With r²SCAN, we obtain for 3C-SiC (F-43m) with Sb on 1.56% of the C sites (7.6×10²⁰ cm⁻³) (periodic array of neutral dopants, at the undoped r2SCAN lattice, no spin-orbit coupling) (remark: not checked against measurements) a host-core-aligned shift of the conduction band minimum (CBM) with doping of -0.072 eV, a spectral weight retained by the conduction band edge of 98 % and a Sb-projected weight of the conduction-band edge of 2.5 %.
Calculations on P substituting for Co at the coincidence interface of Si-terminated CoSi2(111) with Ta-terminated WC-type TaN(0001) (solute coverage 1 atom per 0.86 nm², 7:12 coincidence cell, 10.9° rotation, TaN strained -2.2% and -2.2%) with r²SCAN (remark: not checked against measurements; an idealized interface, with no sites tried inside the TaN; the conductor would break within itself first) yield a fracture-surface segregation energy of a substitutional solute relative to bulk CoSi2, solute on the CoSi2 side (negative if bound) of -1.50 eV.
With r²SCAN, we obtain for Nb on the Hf site of an amorphous HfO2 film stacked between Ru(0001) electrodes (distance to the outermost electrode plane 2.5 Å, interface 1, neighbours: 5 O, 3 Ru, sheet density 10.5×10¹³ cm⁻²) (remark: one site in one model; only its sign was checked against measurements) a ΔΦ_B,n (> 0 when the effective work function increases) of 0.13 eV.
Calculations on a dangling bond of Ge3≡Ge• type near the Ge(001)/GeO2 interface (0.9 Å into the Ge from interface 1, total charge 0, reaction: Ge-H + H2O → Ge-OH + H2) with RPBE (remark: one path at one site in one model; not checked against measurements) yield a forward activation energy of 1.76 eV.
With r²SCAN, we obtain for C at the Σ11 (113)[1-10] STGB in fcc Ir (interstitial solute, areal density 8.16 nm⁻²) a shortest C-Ir contact of 1.96 Å, a Bader charge q_B of the C impurity of -0.57 e and a dilation normal to the GB plane relative to the clean GB of 0.57 Å.
With r²SCAN, we obtain for cubic SiC in F-43m, No. 216 (fully relaxed (111)[-1-12] shear deformation) an energy increase ΔE relative to the unsheared crystal at 21% shear strain of 276.2 meV per atom, an energy increase ΔE relative to the unsheared crystal at 24.5% shear strain of 379.9 meV per atom, an energy increase ΔE relative to the unsheared crystal at 28% shear strain of 496.3 meV per atom, an energy increase ΔE relative to the unsheared crystal at 30.4% shear strain of 579.7 meV per atom, an energy increase ΔE relative to the unsheared crystal at 31.5% shear strain of 620.1 meV per atom and an energy increase ΔE relative to the unsheared crystal at 32.4% shear strain of 650.5 meV per atom.
With transition-state theory on optB88-vdW//r2SCAN+rVV10, we obtain for the reaction [C4H9S]* + HfCl4 → Cl* + [C4H9S]HfCl3 at a full inhibitor layer of butanethiol (bound by BuSH → C4H9S* + H*; 4.4 per nm²), less one molecule per cell, on adsorbate-free (010) face of NiSi (Miller indices referred to the Pnma cell with b shortest) (1.13 nm² slab cell, gas phase at 10 Pa) (remark: not checked against measurements; from a constrained structure, not a true saddle; the reference layer relaxed to a lower form; the separated products may be too high; the slab has a lower form; with estimated vibrations) a common logarithm of the net per-site reaction rate in s⁻¹ at 150 °C, competition from other reactions ignored of -7.9, a common logarithm of the net per-site reaction rate in s⁻¹ at 250 °C, competition from other reactions ignored of -4.0 and a common logarithm of the net per-site reaction rate in s⁻¹ at 350 °C, competition from other reactions ignored of -2.3.
Calculations on an isolated pair of neutral Mg and Rb atoms (lowest electronic state found, relative to the separate atoms) with scalar-relativistic PBE0 (remark: not checked against measurements) yield an interatomic potential at 0.2 Å of 8463.7 eV, an interatomic potential at 0.25 Å of 5297.2 eV, an interatomic potential at 0.3 Å of 3461.2 eV, an interatomic potential at 0.35 Å of 2359.2 eV, an interatomic potential at 0.4 Å of 1676.9 eV and an interatomic potential at 0.45 Å of 1236.6 eV.
Calculations on a freestanding (101)-oriented rutile TiO2 (P42/mnm) film 6 cation layers thick (2×1 slab, 2 NH replacing as many O per surface per 50 Å² cell) with r2SCAN+rVV10 (remark: not checked against measurements; sensitive to the arrangement of H; the k-mesh can miss a band edge) yield an EA (bulk band edge, mean of both faces) of 4.39 eV.
With LDA, we obtain for perovskite SrTiO3:Ba (1 Ba_Sr per 4 f.u.) ((110) film at -2% biaxial strain, space group Pmm2, pseudocubic axes a ≤ b) (remark: the same calculation in r2SCAN+rVV10 missed its lab check; functionals disagree on how polar it is; for one orientation of the dopants; the cell is polar, so this may be a frozen ferroelectric's response; r2SCAN+rVV10 missed a lab check of how strain shifts anatase's soft mode; omits the quantum motion that keeps real SrTiO3 non-polar) an ω_soft (E ∥ a) of 54 cm^-1, a soft-mode frequency ω_s in the b direction of 54 cm^-1, a wavenumber of the soft transverse optical phonon polarised along c of 143 cm^-1, an a-axis soft-mode contribution normalized to the a-axis ionic dielectric constant of 0.30, a proportion of the ionic dielectric response along b arising from the soft phonon of 0.30 and a soft-mode dielectric strength normalised to the sum over all polar phonons (E ∥ c) of 0.31.
With PBE0-D3(BJ)//ωB97X-D3(BJ), we obtain for the gas-phase dissociative ionization e⁻ + MoF4(NH2) → MoF4 + NH2⁺ + 2 e⁻ (remark: not checked against measurements) a 0 K thermochemical limit for the reaction of 14.04 eV.
With r2SCAN + harmonic transition-state theory, we obtain for a dangling bond of Si3≡Si• type near the Si(001)/Al2O3 interface (0.5 Å into the Si from interface 2, the lower (001) face of Si against Al2O3, total charge 0, reaction: Si• + H2 → Si-H + H) (remark: one path at one site in one model; the released atom ends up bonded, not free; only H's modes are counted; no tunnelling; the same calculation in HSE06 missed its lab check) a hydrogen/deuterium rate ratio of the forward reaction at 125 °C of 5.0, a hydrogen/deuterium rate ratio of the forward reaction at 400 °C of 2.9, a reverse H/D kinetic isotope effect at 125 °C of 3.6 and a reverse H/D kinetic isotope effect at 400 °C of 2.1.